DFT results

## Ti2WSi6 [C2/m]
PET-MAD-S 1.6 (machine-learned potential) results
bulk elastic modulus: 143 GPa

## ScV4N5 [P4/mmm, no. 123]
SevenNet-0 (machine-learned potential) results
volume per atom: 15 Å3/atom

## ordered In1.5Al0.5O3 [R3, no. 146]
AM05 results
formation energy: -1.9 eV per atom

## SrCaBrCl3 [R3m, no. 160]
GGA-PBE results
CBM effective mass: 0.37 mₑ